First-principles data

Within r2SCAN+rVV10, an unsupported (11-20) nanosheet of 10 cation layers taken from the wurtzite polymorph of ZnO (P6_3mc) (1 H2O adsorbed on each surface per 29 Å² cell) (remark: not checked against measurements) is found to have a total energy referenced to the bulk P63mc wurtzite crystal and isolated H2O molecules (T = 0 K) of 102.7 meV per cation.
Within one-shot HSE06 on r2SCAN+rVV10 orbitals and geometries, a Pca2_1 Hf0.5Zr0.5O2 (011) slab in vacuum (7 cation layers) (clean slab, c as the polar axis, Hf layers alternating with Zr layers) (remark: not checked against measurements; it may have no barrier to the lower form; only metastable; the k-mesh can miss a band edge) is found to have an ionization potential E_vac − E_VBM at the positively polarized surface of 5.29 eV, an ionization energy of the negative polar surface of 7.11 eV, a χ (P⁺ surface) of 1.43 eV, a χ (P⁻ surface) of 3.26 eV and a calculated VBM–CBM gap (counting any surface states) of 3.86 eV.
perovskite SrTiO3:Ga,F (1 Ga_Ti + 1 F_O per 8 f.u.) (lowest in energy of the configurations tested, no applied stress, space group Pm, referred to pseudocubic axes a ≤ b ≤ c) was studied in PBEsol on r2SCAN+rVV10 geometries (remark: not checked against measurements; its symmetry isn't settled), where its average Born effective charge of F along the a axis equals -1.39 e, its mean F BEC along b equals -1.41 e and its mean cc component of the Born effective charge tensor of F equals -2.36 e.
A surface Ru atom (bonded to O and 9 Ru, and to Cl of the adsorbate; 1.1 Å below the adsorbate-free surface's top heavy atom; one of 2 alike) beside reacted SOCl2 (split into OS (on Ru) and 2 × Cl (on Ru)) on Ru(0001), with a quarter layer of O in hcp hollows (2×2) (coverage 0.99 per nm²) was studied in r2SCAN+rVV10 (remark: other products may be lower), where its ruthenium–oxygen bond length equals 2.04 Å, its Ru-Ru bond length (min) equals 2.58 Å, its length of the longest ruthenium–ruthenium bond equals 2.86 Å and its Ru–Cl bond length to the adsorbate equals 2.50 Å.
Within HSE06 on r2SCAN+rVV10 geometries, non-polar orthorhombic (Pbcn) HfO2 with Zr on 50% of the cation sites, with the dopants filling adjacent cation planes in turn, normal to the polar phase's b axis (Hf16Zr16O64 periodic cell, no epitaxial constraint, relaxed lattice) is found to have a calculated VBM–CBM gap (counting any defect levels) of 6.33 eV.
Within transition-state theory on HSE06-D3(BJ)//r2SCAN+rVV10, the reaction Zr(NMe2)4 → Zr(NMe2)3* + NMe2* (Zr(NMe2)4 = tetrakis(dimethylamido)zirconium) on amorphous Al2O3 with 7.2 OH per nm² (1.11 nm² cell, gas at 10 Pa) (remark: r2SCAN+rVV10 missed its lab check on sticking probabilities; crowded by its periodic images; includes a surface proton's move; one patch of a glass that a learned potential made; other bonds change too; the product can fall back, so it assumes a further step that takes 1 s; the saddle may be that of another motion; the slab has a lower form; with estimated vibrations) is found to have a log10(r_net / s⁻¹) per site at 150 °C, competing reactions neglected of -9.6, a log10(r_net / s⁻¹) per site at 250 °C, competing reactions neglected of -8.6, a log10(r_net / s⁻¹) per site at 350 °C, competing reactions neglected of -10.5 and a log10(r_net / s⁻¹) per site at 450 °C, competing reactions neglected of -12.0.
single Cs atom on freestanding pristine monolayer 1T-HfS2 was studied in RPBE on r2SCAN+rVV10 geometries (remark: not checked against measurements; may not be converged), where its through-plane migration barrier across the sheet from the landing site equals 7.79 eV.
Within r2SCAN-D4//ωB97X-D3(BJ), the dissociation of OsOCl3 into OsOCl2 and Cl in the gas phase (remark: not checked against measurements) is found to have a bond dissociation energy (BDE) at 0 K of 2.88 eV.